Calculated properties

1. IrAgCu (P3m1, No. 156): PET-OMat-S (machine-learned potential) mean atomic volume 15 Å³/atom
2. ordered AlP0.25As0.75 (R3m, No. 160): GW (G₀W₀@PBE) (remark: doubtful: the k-mesh, or the interpolation on it, may be too coarse) calculated minimum direct band gap 2.937 eV
3. BiSc3Se3Te3, sheet: r2SCAN orientationally averaged effective hole mass (harmonic average) 0.414 m_e
4. Gd2Fe17B3 (R-3m, No. 166): PBE+U lattice parameter a 8.744 Å, unit-cell parameter c 12.50 Å